Computed values

1. tetragonal MnTa₄W₃ in P4/mmm: DFT (r2SCAN) CIE 1976 lightness 77, a* 1, b* coordinate in CIELAB colour space 0.00, C* (CIELAB color) 1